| Compound | Symmetry | Case | Theory | Remark | Cell volume per atom [A^3/atom] |
|---|---|---|---|---|---|
| titanium tritelluride (TiTe3) | P4/mmm, #123 | biaxially strained by -1% in the (110) plane | SCAN+rVV10 | - | 27.6 |
| CaTiPb2O6 | P4mm | +1.5% biaxial strain in the (001) plane | PET-OMat-S (machine-learned potential) | doubtful: it relaxed to a cell whose proportions differ from the given one's by over 8% | 15.1 |